Compound, Symmetry, Case, Method, Configurational energy relative to the ordered Cm structure containing 37% unlike pairs [meV per atom]
ordered In₀.₆Ga₀.₂Al₀.₂Sb, "P1, #1", "P1 ordering, 47% unlike pairs", DFT-PBE, -2.270